Calculated properties

Crystal & Space group & System & Method & Remark & Change in fault energy per 1% of sites, estimated for a dilute random solid solution [mJ/m²] \\
\hline
Hf & P6$_{3}$/mmc, no. 194 & substitutional Mo solute on the Hf site at the (0001) deformation fault (I2) & r²SCAN & this method missed its lab check; a lower structure may be missing & -11.4 \\